Within mTASK, AuAlS<sub>2</sub> (space group C2/c) is found to have an electron band mass of 0.34 m₀. Within PBEsol, BSi<sub>2</sub>P (space group I-42d) (remark: doubtful: the gap is so narrow that the bands may be inverted) is found to have an electron band mass of 0.29 m₀.